{"formula": "AlB2-type UB2", "xc": "vdW-DF2", "spin moment at the U site [Bohr magnetons]": 0.92}
{"formula": "rock-salt SrSe", "xc": "vdW-DF3-opt2", "TO(Γ) frequency [cm⁻¹]": 138, "experiment": "zone-centre TO phonon = 141 cm⁻¹"}